clean GaAs(001) with α-type c(4×4) reconstruction, reaction PH3(g) → PH2* + H* (dissociative adsorption; PH2 goes to the Ga atom and H to the As atom) at the two atoms of one dimer (bare Ga and bare As), for the centre dimer of a block in a cell of 1.28 nm²
functional: RPBE//r2SCAN+rVV10
remark: r2SCAN+rVV10 missed its lab check on barriers
activation energy with respect to the adsorbed reactant: 1.33 eV
TS energy vs. separated reactants: 1.07 eV
reverse activation energy: 1.06 eV

clean Cu(111) surface, reaction HfCp(NMe2)3 → Hf(C5H5)(NMe2)2* + NMe2* (HfCp(NMe2)3 = (cyclopentadienyl)tris(dimethylamido)hafnium) at a full inhibitor layer of acetic acid (bound by AcOH → C2H3O2* + ½ H2; 6.7 per nm²), less one molecule per cell,, supercell area 1.48 nm², p_gas = 10 Pa
functional: transition-state theory on r2SCAN+rVV10
remark: not checked against measurements; a product has no bond to the surface, and might desorb; a surface atom is drawn up, over an unknown barrier; from a constrained structure, not a true saddle; the inhibitors move aside, over an unknown barrier; the product can fall back, so it assumes a further step that takes 1 s; with estimated vibrations
log10 of the net turnover frequency in s⁻¹ at 150 °C, neglecting competing reactions: -19.8
log10 of the net turnover frequency in s⁻¹ at 250 °C, neglecting competing reactions: -19.3
log10 of the net turnover frequency in s⁻¹ at 350 °C, neglecting competing reactions: -18.9

bare monoclinic WO3(001), etch step CH3Cl(g) → CH3 (on 1 O) + Cl (on 1 W) (CH3Cl breaking its C-Cl bond), 1.08 nm² cell
functional: ωB97M-V//r2SCAN+rVV10
remark: not checked against measurements
reaction barrier with respect to the adsorbed reactant: 1.95 eV
ETS relative to the separated reactants: 1.26 eV
reverse activation energy: 1.46 eV
max_(i<j) (Ej − Ei) along the reaction path: 1.95 eV

Cu2O(100) with a bridging OH density of 5.6 nm⁻², as a model of the native oxide on Cu, (cyclopentadienyl)tris(dimethylamido)hafnium adsorbed, 1.43 nm² periodic slab model
functional: HSE06-D3(BJ)//r2SCAN+rVV10
remark: not checked against measurements
energy change on adsorption of the intact molecule (negative if bound): -1.34 eV

bare monoclinic HfO2(-111), one impact of a neutral 25 eV Ar atom, incident along the normal, on a line that passes 0.83 Å from O 1.0 Å below the top and 1.46 Å from Hf 1.5 Å below the top, slab at 0 K, depths below the host's highest atom, negative above it
functional: r2SCAN molecular dynamics
remark: one trajectory, not a mean
potential energy change at 207.8 fs: 12.24 eV

amorphous InGaZnO4, H atom (neighbours Ga at 1.63 Å (which has 3 O), Zn at 1.77 Å (3 O); nearest O at 2.70 and 2.71 Å) at an O vacancy holding one H (charge 0; as H on metal; the missing O was bonded to 2 Ga and 1 Zn; nearest metals Zn at 1.8 Å, Ga at 1.9 Å, Ga at 1.9 Å, Zn at 3.2 Å and In at 3.3 Å)
functional: LAK on r2SCAN geometries
remark: not checked against measurements; a learned potential made the glass; it may ionize in a larger cell; this form is never the stable one in HSE06
¹H a_iso: 98 MHz
smallest-magnitude principal value of the ¹H hyperfine tensor: 94.0 MHz
intermediate-magnitude principal value of the ¹H hyperfine tensor: 97.0 MHz
largest-magnitude principal value of the ¹H hyperfine tensor: 104 MHz

In-Ga-Zn oxide (amorphous, 1:3:2 metal atomic ratio), Zn atom (bonded to 5 O at 1.88 to 2.29 Å), pristine, quenched model 2
functional: HSE06 on r2SCAN geometries
remark: such values missed their lab check; a learned potential made the glass
electric quadrupole interaction constant C_Q(⁶⁷Zn): -27.3 MHz

the gas-phase reaction Al(iPr-fmd)3 → Al(iPr-fmd)2 + iPr-fmd, iPr-fmd: N,N'-diisopropylformamidinato
functional: PBE0-D3(BJ)
remark: not checked against measurements
bond strength as the dissociation enthalpy at T = 298 K: 454.8 kJ mol⁻¹
ΔrS(298 K, 1 bar): 260 J/(mol K)

LaCuSi in P63/mmc, structure optimized with r2SCAN
functional: DFT (PBEsol)
vF (Fermi-surface average): 4.05 ×10⁵ m/s

dissociative electron attachment to gas-phase WO(NH2) forming NH2⁻ and WO
functional: CCSD(T)//ωB97X-D3(BJ)
remark: not checked against measurements; a ground state's spin is unsure
0 K thermochemical threshold energy: 3.04 eV

CHC adsorbed on Co/Si-terminated CoSi(100) precovered with 15.4 Si per nm², 1.17 nm² cell
functional: optB88-vdW//rev-vdW-DF2
remark: the same calculation in rev-vdW-DF2 missed its lab check on clean surfaces; the surface itself rearranges
E_f (vs. CH4(g), H2(g)): 2.57 eV
E_ads − E_ads(clean surface), positive if weaker: -0.65 eV

bilayer of WSSe (Se-W-S from the bottom) on MoSSe (Se-Mo-S from the bottom) sliding from AbA BaB to AbA CbC stacking, sites labeled bottom to top, uppercase for anions and lowercase for cations, strained to the same lattice parameter
functional: r2SCAN+rVV10
remark: not checked against measurements
a-axis lattice constant: 3.236 Å
biaxial strain of the MoSSe (Se-Mo-S from the bottom) layer: 0.02 %
magnitude of the electrostatic potential step across a lone MoSSe layer on this lattice: 0.741 V
biaxial strain of the WSSe (Se-W-S from the bottom) layer: -0.02 %
magnitude of the electrostatic potential step across a lone WSSe layer on this lattice: 0.716 V
change in the electrostatic potential step (top vacuum minus bottom vacuum): 13.8 mV

bare CoSi2(111), ending in a Si-Co-Si trilayer, C atom (bonded to 2 H and 2 C) of intact adsorbed CpH, coverage 0.91 per nm²
functional: r2SCAN on r2SCAN+rVV10 geometries
ground-state Bader charge of C: -0.01 e
Bader atomic charge q(C) in the core-hole final state, hole charge counted: -1.03 e
Bader electrons gained by the adsorbate upon core-hole creation (overestimates the charge transfer): 0.59

Mg-doped wurtzite BeO with Mg on 50% of cation sites, unstressed, disorder represented by a single Be24Mg24O48 quasirandom cell
functional: r2SCAN+rVV10
remark: not checked against measurements
κ⊥ (static, perpendicular to c, fixed strain): 7.46
κ33 (static, fixed strain): 9.89
high-frequency dielectric constant perpendicular to the c axis: 2.90
high-frequency dielectric constant parallel to the c axis: 2.94

H-covered 4H-SiC(0001) with bilayer steps, apart from the reacting sites, reaction C2H4(g) → C2H4* (addition to dangling bonds; one C atom bonds to each site) at two neighbouring atoms of a step's edge (bare C and bare C), 2.62 nm² simulation cell
functional: transition-state theory on rev-vdW-DF2//r2SCAN+rVV10
remark: r2SCAN+rVV10 missed its lab check on barriers; a spin crossing wasn't calculated; a structure isn't fully relaxed; its electronic state is in doubt
log10(rate/s⁻¹) per free site from the gas at 1 Torr, 1100 °C: 2.0
log10(rate/s⁻¹) per free site from the gas at 1 Torr, 1350 °C: 2.2
log10(rate/s⁻¹) per free site from the gas at 1 Torr, 1600 °C: 2.3

gaseous Fe(CO)4(NH3), name: amminetetracarbonyliron
functional: ωB97X-D3(BJ)
Fe partial atomic charge (Hirshfeld): -0.08 e
minimum Hirshfeld charge on a single CO ligand: -0.07 e
most positive Hirshfeld charge on a single CO ligand: 0.00 e
net Hirshfeld charge on coordinated NH₃: 0.30 e

O interstitial in amorphous In-Zn-O (In:Zn = 5:1), at a site where it rests at charge 0 as a peroxide ion, with O bonded to In at 2.19 Å, In at 2.26 Å, In at 2.37 Å, and O bonded to In at 2.18 Å, Zn at 2.20 Å, In at 2.23 Å
functional: DD-PBE0
remark: a learned potential made the glass; not checked against measurements, and a related check on crystals missed; a single hole may be bound too weakly; one site in one model; a lower form of another sort isn't counted
effective two-electron correlation energy (U_eff): -0.83 eV

Ru, diffusion of the Mo_{Ru}-V_{Ru} complex, path: the lowest for long-range travel
functional: RPBE
remark: a rival form or path lies close; the same calculation in PBEsol missed its lab check
ΔP_min, lowest principal value of the transition-state elastic dipole tensor less the orientational average of the ground-state one (P > 0 for expansion): 0.9 eV
second-largest eigenvalue of the migration dipole tensor P_sad − ⟨Pgs⟩, ground state averaged over its orientations, positive sign for dilation: 6.4 eV
ΔP_max, largest principal elastic dipole of the transition state after subtracting the orientation-averaged ground-state dipole (positive for dilatation of the crystal): 9.6 eV

PdIn in Pm-3m
functional: hybrid DFT (HSE06)
remark: not checked against measurements
total Fermi surface area, summed over both spins: 33.6 Å⁻²
vF (Fermi-surface average): 13.8 ×10⁵ m/s
density of states at the Fermi level: 0.263 states/(eV atom)

clean Si(001)-2×1 with a single Sn atom immediately beneath the site, reaction SiH4(g) → SiH3* + H* (dissociative adsorption) at the two atoms of one dimer (bare Si and bare Si), 2.36 nm² simulation cell
functional: r2SCAN+rVV10
formed Si-Si bond length in the final state (FS): 2.34 Å
r(H-Si), bond formed, in the product geometry: 1.49 Å

freestanding ZrO2 membrane with (111) faces and 5 cation layers, derived from the monoclinic P21/c polymorph, after adsorption of 1 HF per 49 Å² on each of the two surfaces
functional: r2SCAN+rVV10
remark: not checked against measurements
tensile surface stress along the 7.33 Å in-plane lattice vector (compression negative): 4.08 N/m
surface stress σs perpendicular to the 7.33 Å cell vector (negative if compressive): 1.12 N/m
absolute value of the shear surface stress τxy with x parallel to the 7.33 Å lattice vector: 0.80 N/m

atomic C on the Ru/Si-terminated CsCl-type RuSi(110) surface, 1.4 C atoms/nm², most stable site
functional: r2SCAN+rVV10 on rescaled rev-vdW-DF2 geometries
remark: the same calculation in rev-vdW-DF2 missed its lab check on pure metals
Ead for CH4(g) → C(ad) + 2 H2(g) (Ead < 0 exothermic): 2.54 eV

the reaction N2H4* → NH2NH* + H* on Mo(110) precovered with 1.7 PhEt per nm², 1.75 nm² cell, PhEt: ethylbenzene
functional: r2SCAN+rVV10//rev-vdW-DF2
remark: the same calculation in rev-vdW-DF2 missed its lab check on clean surfaces' barriers; the search may have missed a lower arrangement of the layer; any barrier to entering the layer is left out
ETS relative to the gas-phase reactant: -0.92 eV

NH/NiAl(110), clean surface, molecular adsorbate, areal density 1.08 nm⁻²
functional: r2SCAN+rVV10
remark: this method missed its lab check
E_slab+ads − E_slab − E_ads,free: -4.76 eV